According to B2GP-PLYP-D3(BJ)//ωB97X-D3(BJ), the gas-phase dissociative ionization e⁻ + SeH(hmds) → Se(hmds)⁺ + H + 2 e⁻ (hmds: bis(trimethylsilyl)amido) (remark: not checked against measurements; a ground state's spin is unsure) has a thermodynamic threshold energy at 0 K of 10.09 eV.

According to B2GP-PLYP-D3(BJ)//ωB97X-D3(BJ), the electron-induced ion-pair dissociation of gaseous Cr(CO)$_{5}$(OH$_{2}$) into H$_{2}$O⁺ and Cr(CO)$_{5}$⁻ (remark: not checked against measurements; spin-contaminated) has a thermodynamic threshold energy at 0 K of 11.56 eV.

According to PBE0-D3(BJ)//ωB97X-D3(BJ), the gas-phase ion-pair formation e⁻ + GeH(NMe2)2 → GeH(NMe2)⁻ + NMe2⁺ (rearranged) + e⁻ (remark: not checked against measurements) has a thermodynamic threshold energy at 0 K of 6.84 eV.

At the ωB97M-V//ωB97X-D3(BJ) level, the gas-phase dissociative ionization e⁻ + BMe2(tBu) → BMe(tBu) + CH3⁺ + 2 e⁻ (remark: not checked against measurements) shows a thermodynamic threshold energy at 0 K of 14.22 eV.

At the CCSD(T)//ωB97X-D3(BJ) level, the gas-phase electron-impact dissociative ionization e + MoCl$_{5}$(OH) → MoCl$_{5}$⁺ + OH + 2e (remark: not checked against measurements; some of this molecule's thresholds have a large triples correction) shows a thermodynamic threshold energy at 0 K of 11.20 eV.

According to CCSD(T)//ωB97X-D3(BJ), the gas-phase dissociative ionization e⁻ + triaz → (CH3)2CHNN⁺ (as loosely held pieces) + NiPr + 2 e⁻ (parent molecule: the neutral radical of the 1,3-diisopropyltriazenido ligand) (remark: not checked against measurements) has a thermodynamic threshold energy at 0 K of 8.11 eV.

At the B2GP-PLYP-D3(BJ)//ωB97X-D3(BJ) level, the gas-phase dissociative electron attachment e⁻ + YCl3(PMe3) → YCl2(PMe3)⁻ (as loosely held pieces) + Cl (remark: not checked against measurements; a ground state's spin is unsure) shows a thermodynamic threshold energy at 0 K of 5.15 eV.

According to PBE0-D3(BJ)//ωB97X-D3(BJ), the gas-phase dissociative electron attachment e⁻ + YCp2(SH) → YCp2 + SH⁻ (remark: not checked against measurements) has a thermodynamic threshold energy at 0 K of 2.03 eV.

At the CCSD(T)//ωB97X-D3(BJ) level, the gas-phase dissociative ionization e⁻ + SiMe3(nBu) → SiMe3⁺ + nBu + 2 e⁻ (remark: not checked against measurements) shows a thermodynamic threshold energy at 0 K of 10.09 eV.

At the ωB97M-V//ωB97X-D3(BJ) level, the gas-phase ion-pair formation e⁻ + ZrCl(NMe2)2 → ZrCl(NMe2)⁻ + NMe2⁺ (rearranged) + e⁻ (remark: not checked against measurements) shows a thermodynamic threshold energy at 0 K of 8.86 eV.

At the ωB97M-V//ωB97X-D3(BJ) level, the gas-phase dissociative electron attachment e⁻ + CoCp(C2Me2) → Co(C2Me2)⁻ + Cp (C2Me2: 2-butyne) (remark: not checked against measurements; a ground state's spin is unsure) shows a thermodynamic threshold energy at 0 K of 3.64 eV.

According to ωB97M-V//ωB97X-D3(BJ), the gas-phase dissociative electron attachment e⁻ + Hf(NMe2)3(OAc) → Hf(NMe2)3⁻ + OAc (remark: not checked against measurements) has a thermodynamic threshold energy at 0 K of 5.92 eV.

According to CCSD(T)//ωB97X-D3(BJ), the gas-phase dissociative electron attachment e⁻ + SnMe3(NMe2) → SnMe3⁻ + NMe2 (remark: not checked against measurements) has a thermodynamic threshold energy at 0 K of 1.20 eV.

According to CCSD(T)//ωB97X-D3(BJ), the gas-phase ion-pair formation e⁻ + WCp(CO) → WCp⁻ + CO⁺ + e⁻ (remark: not checked against measurements; a ground state's spin is unsure) has a thermodynamic threshold energy at 0 K of 15.17 eV.

At the CCSD(T)//ωB97X-D3(BJ) level, the gas-phase ion-pair formation e⁻ + Nb(SiH3)F4 → Nb(SiH3)F3⁺ + F⁻ + e⁻ (remark: not checked against measurements; a ground state's spin is unsure) shows a thermodynamic threshold energy at 0 K of 9.77 eV.

At the CCSD(T)//ωB97X-D3(BJ) level, the gas-phase EI fragmentation AlCl2(OCH2CF3) + e⁻ → [OCH2CF3]⁺ (rearrangement ion) + AlCl2 + 2e⁻ (remark: not checked against measurements) shows a thermodynamic threshold energy at 0 K of 12.93 eV.

According to ωB97M-V//ωB97X-D3(BJ), the gas-phase dissociative electron attachment e⁻ + ScH(iPr)2 → ScH(iPr)⁻ + iPr (remark: not checked against measurements; spin-contaminated) has a thermodynamic threshold energy at 0 K of 2.06 eV.

At the ωB97M-V//ωB97X-D3(BJ) level, the gas-phase dissociative ionization e⁻ + Ti(OMe)4(AsH3) → Ti(OMe)3(AsH3)⁺ + OCH3 + 2 e⁻ (remark: not checked against measurements) shows a thermodynamic threshold energy at 0 K of 9.31 eV.

At the r2SCAN-D4//ωB97X-D3(BJ) level, the gas-phase dissociative ionization e⁻ + SeCl(OSiMe3) → Se(OSiMe3)⁺ + Cl + 2 e⁻ (remark: not checked against measurements) shows a thermodynamic threshold energy at 0 K of 10.61 eV.

At the CCSD(T)//ωB97X-D3(BJ) level, the gas-phase dissociative ionization e⁻ + Ge(allyl)2 → Ge(allyl) + allyl⁺ + 2 e⁻ (remark: not checked against measurements) shows a thermodynamic threshold energy at 0 K of 10.20 eV.

According to B2GP-PLYP-D3(BJ)//ωB97X-D3(BJ), the reaction BH$_{2}$(NiPr$_{2}$)(g) + e⁻ → BH(NiPr$_{2}$)⁺(g) + H⁻(g) + e⁻ (remark: not checked against measurements) has a thermodynamic threshold energy at 0 K of 9.68 eV.

According to B2GP-PLYP-D3(BJ)//ωB97X-D3(BJ), the gas-phase ion-pair formation e⁻ + Ti(OMe)4(SMe2) → Ti(OMe)3(SMe2)⁺ + OCH3⁻ + e⁻ (remark: not checked against measurements) has a thermodynamic threshold energy at 0 K of 7.28 eV.

According to CCSD(T)//ωB97X-D3(BJ), the gas-phase dissociative electron attachment e⁻ + ZnMe(SiCl3) → ZnMe + SiCl3⁻ (remark: not checked against measurements) has a thermodynamic threshold energy at 0 K of 0.28 eV.

According to CCSD(T)//ωB97X-D3(BJ), the gas-phase dissociative ionization e⁻ + Mo(MeCp)(CO) → Mo(MeCp)⁺ + CO + 2 e⁻ (remark: not checked against measurements; some of this molecule's thresholds have a large triples correction; a ground state's spin is unsure) has a thermodynamic threshold energy at 0 K of 7.94 eV.

According to PBE0-D3(BJ)//ωB97X-D3(BJ), the gas-phase dissociative ionization e⁻ + MnCp(CO)(OH2) → MnCp(CO)⁺ + H2O + 2 e⁻ (remark: not checked against measurements; a ground state's spin is unsure) has a thermodynamic threshold energy at 0 K of 6.44 eV.

At the B2GP-PLYP-D3(BJ)//ωB97X-D3(BJ) level, the gas-phase dissociative ionization e⁻ + Cu(acac)(thf) → Cu(acac)⁺ + THF + 2 e⁻ (acac: acetylacetonato, thf: tetrahydrofuran) (remark: not checked against measurements; the double hybrid and the other functionals disagree) shows a thermodynamic threshold energy at 0 K of 9.36 eV.

At the r2SCAN-D4//ωB97X-D3(BJ) level, the gas-phase ion-pair formation e⁻ + SiEt(NMe2)2 → SiEt(NMe2)⁻ + NMe2⁺ (rearranged) + e⁻ (remark: not checked against measurements) shows a thermodynamic threshold energy at 0 K of 8.17 eV.

According to B2GP-PLYP-D3(BJ)//ωB97X-D3(BJ), the gas-phase dissociative electron attachment e⁻ + Si(GeH3)(NMe2)3 → Si(GeH3)(NMe2)2 + NMe2⁻ (remark: not checked against measurements) has a thermodynamic threshold energy at 0 K of 3.52 eV.

According to B2GP-PLYP-D3(BJ)//ωB97X-D3(BJ), the gas-phase dissociative electron attachment e⁻ + Zr(NHtBu)(OMe)3 → Zr(OMe)3 + NHtBu⁻ (remark: not checked against measurements) has a thermodynamic threshold energy at 0 K of 3.35 eV.

According to CCSD(T)//ωB97X-D3(BJ), the electron-induced ion-pair dissociation of gaseous Pt(C$_{2}$H$_{4}$)(CO)$_{2}$ into CO⁺ and Pt(C$_{2}$H$_{4}$)(CO)⁻ (remark: not checked against measurements) has a thermodynamic threshold energy at 0 K of 14.53 eV.

According to CCSD(T)//ωB97X-D3(BJ), the gas-phase dissociative ionization e⁻ + ZrCpF2 → ZrF2 + Cp⁺ + 2 e⁻ (remark: not checked against measurements; a ground state's spin is unsure) has a thermodynamic threshold energy at 0 K of 13.16 eV.

According to B2GP-PLYP-D3(BJ)//ωB97X-D3(BJ), the gas-phase dissociative ionization e⁻ + Pt(OH)(Me-amd) → Pt(Me-amd)⁺ + OH + 2 e⁻ (Me-amd: N,N'-dimethylacetamidinato) (remark: not checked against measurements) has a thermodynamic threshold energy at 0 K of 10.35 eV.